DFT results

| formula | space group | case | theory | remark | result | measured |
|---|---|---|---|---|---|---|
| SiSn | Cm | +2% equibiaxial strain in (100) | optB88-vdW | - | density of states within about 0.2 eV of the Fermi level 0.046 states/eV per atom | - |
| TaMo$_2$ | I4/mmm | - | DFT-PBEsol | - | energy of formation -0.17 eV per atom | - |
| CaCl$_2$ (calcium chloride) | Fm-3m | +2% equibiaxial strain in (001) | AM05 | - | static permittivity 12.6 | unstrained CaCl2 (deformed rutile, Pnnm): static permittivity = 10.5 |
| GeSb$_2$Se$_2$Te$_2$ | - | isolated sheet, both in-plane lattice constants changed by +3.6% | DFT-PBE | doubtful | ionization potential 4.52 eV | - |
| Ga$_7$CCl$_{12}$ | R-3 | - | PET-MAD-S 1.6 (machine-learned potential) | - | bulk modulus 34 GPa | - |
| Ag$_3$Ni$_3$Sn$_2$ | P4mm | - | SevenNet-0 (machine-learned potential) | - | shear modulus (Hill average) 15.83 GPa; Young's modulus (Hill average) 45.04 GPa; Poisson's ratio (Hill average) 0.423; longitudinal speed of sound in a polycrystal 3.550 km/s; transverse speed of sound in a polycrystal 1.300 km/s; elastic Debye temperature 173.2 K | - |
| Nb5MoN6 | P-6m2 | -0.8% biaxial strain in the (0001) plane | MACE-MPA-0 (machine-learned potential) | - | energy relative to the unstrained cell 3.379 meV/atom; mean in-plane stress, positive in tension -6.373 GPa | - |
| TiNbC2 | P-6m2 | - | PET-OMat-S (machine-learned potential) | - | energy of formation -0.15 eV per atom | - |